formula, system, method, remark, segregation energy ΔE_seg from a bulk W substitutional site (negative if bound) [eV]
Si at the Σ19 (116)[1-10] symmetric tilt grain boundary in bcc W, "segregation site: most compressed W, boundary area per solute atom = 0.62 nm²", r2SCAN, this method missed its lab check, -2.26